crystal; system; method; remark; result
N_O defect in a-In-Ga-Zn-O with a cation ratio of In:Ga:Zn = 1:3:2; O site originally coordinated by two Ga (1.86, 1.89 Å) and one In (2.19 Å), Fermi level at the CBM, referenced to ½N2 and ½O2; HISS; "a learned potential made the glass; not checked against measurements, and a related check on crystals missed; a single hole may be bound too weakly; one site in one model"; formation energy in charge state 0 5.29 eV
isolated neutral F–Re atom pair; lowest electronic state found, classical scattering, repulsive part of the potential, vs. center-of-mass energy; scalar-relativistic ωB97M-V; not checked against measurements; "σMT(E = 100 eV) 2.91 Å²; σMT(E = 300 eV) 1.82 Å²; σMT(E = 1000 eV) 0.981 Å²; σMT(E = 3000 eV) 0.485 Å²"
the gas-phase dissociation Ni(acac)2 → Ni(acac) + acac; acac: acetylacetonato; r2SCAN-D4//ωB97X-D3(BJ); "not checked against measurements; a ground state's spin is unsure"; BDE(0 K) 4.11 eV
SOCl2 adsorbed on hydroxylated m-ZrO2(-111), 4.5 bridging OH nm⁻²; non-dissociative adsorption, θ = 0.75 nm⁻²; rev-vdW-DF2//r2SCAN+rVV10; "not checked against measurements; at best metastable, as a reacted form is lower in r2SCAN+rVV10"; adsorption energy (negative if bound) -0.81 eV
amorphous multicomponent oxide with In, Ga and Zn cations in a mole ratio of 1:1:2; "O atom (neighbours Ga at 1.86 Å (which has 4 O), Zn at 1.93 Å (4 O), Zn at 1.98 Å (4 O), Zn at 2.27 Å (4 O); 2.73 Å from the defect) at an O vacancy (charge 0; the missing O was bonded to 1 Ga and 2 Zn; nearest metals Ga at 1.5 Å, Zn at 1.6 Å, Zn at 1.7 Å, Zn at 3.2 Å and Ga at 3.3 Å), convolved with a 1 eV broadening function, energies calibrated on the observed peak of ZnO"; LAK with a full core hole on r2SCAN geometries; "such values missed their lab check; a learned potential made the glass"; "oxygen K-edge photoabsorption onset (defined by σ reaching 0.25 Mb) 532.55 eV; spectral centroid Ec of the oxygen K-edge absorption in the range 528 to 548 eV 538.45 eV; X-ray absorption peak energy Ep (O K edge, 1st of 2 peaks) 534.7 eV; O K-edge absorption peak energy (2nd of 2 peaks) 544.4 eV"
adsorbed C atom on Mo(110); -; rev-vdW-DF2; -; "net charge of the adsorbed species by Bader analysis -1.30 e; work function shift on adsorption at 1 adsorbate per 1.12 nm² 0.06 eV; highest unscaled harmonic adsorbate frequency ω_max 748 cm^-1"
CH3NHC(ads) → CH3NC(ads) + H(ads) on the Ni(111) surface; -; RPBE//rev-vdW-DF2; -; activation energy from the adsorbed reactant 1.47 eV
amorphous ternary oxide containing indium and zinc in a mole ratio of 1 to 5; "Zn atom (bonded to 3 O; 1.66 Å from the defect) at an O vacancy (charge 0; the missing O was bonded to 1 In and 4 Zn; nearest metals Zn at 1.7 Å, Zn at 1.7 Å, In at 2.3 Å, Zn at 2.3 Å and Zn at 2.4 Å)"; r²SCAN; "such values missed their lab check; a learned potential made the glass; it may ionize in a larger cell; the sign means little, as η is near 1"; "⁶⁷Zn quadrupole coupling constant (C_Q) 18.6 MHz; asymmetry parameter η of the electric field gradient tensor 0.91"
adlayer of acac on Si-terminated MnP-type RhSi(011) (axes b < a < c); 1.58 nm² cell, acac: acetylacetonate; RPBE//rev-vdW-DF2; "not checked against measurements; the surface itself rearranges"; integral formation energy per adsorbate at 5.1 nm⁻² coverage, vs. CH4(g), H2O(g) and H2(g) 6.89 eV
decomposition of *CCHCHCHC to *CHCHCHC and *C on N-modified Ru(0001) (N adatom coverage 3.9 nm⁻²); in-plane cell area 1.02 nm²; RPBE//rev-vdW-DF2; "not checked against measurements; the layer rearranges into a higher form than its reference, and a lower one may exist; the search may have missed a lower arrangement of the layer"; ΔE_rxn (species adsorbed separately) 1.22 eV
isolated neutral Na–Lu atom pair; lowest state found, φ defined by V(r) = (Z_1Z_2e²/4πε_0r)φ(r); scalar-relativistic r2SCAN; not checked against measurements; "screening function at r = 0.25 Å 0.166; screening function at r = 0.3 Å 0.128; screening function at r = 0.35 Å 0.0987; screening function at r = 0.4 Å 0.0776; screening function at r = 0.45 Å 0.0622; screening function at r = 0.5 Å 0.0503"
α-cristobalite SiO2(101) with 2.4 OSiMe3 and 2.4 OH per nm²; "C atom (in C4H8O; bonded to H, O and C, and to C of the surface) of reacted butanal (turned into C5H11O (with CH3 from the slab, on Si)), coverage 0.61 per nm²"; r2SCAN ΔSCF on r2SCAN+rVV10 geometries; "its lab check passed, but had no case like this; one of several forms of this termination; other products may be lower"; C 1s core ionization energy (relative to the vacuum level of the surface with no adsorbate, calibrated using one experimental peak) 291.09 eV